At the PET-MAD-S 1.6 (machine-learned potential) level, Be₃S₅SeZn₃ (P3m1, trigonal) (+1% biaxial strain in the (0001) plane) shows a mean atomic volume of 18 Å³ per atom.